Calculated properties

## OH-terminated m-HfO2(-111) (terminal OH: 2.3 nm⁻², bridging OH: 2.3 nm⁻²), surface Hf atom (bonded to 6 O, and to N of the adsorbate; 1.8 Å below the adsorbate-free surface's top heavy atom) beside intact adsorbed NMe3, coverage 0.76 × 10¹⁴ cm⁻²
r2SCAN on r2SCAN+rVV10 geometries results
ground-state Bader charge of Hf: 2.64 e
Hf Bader charge (core-hole state, incl. hole charge): 2.77 e